r²SCAN+rVV10 run on F-43m CdTe(100) on I-42d CuInTe2(001), fit 2 finished: work of separation = 1.54 J/m², shortest distance across = 2.57 Å, interface dipole = -0.00153 eV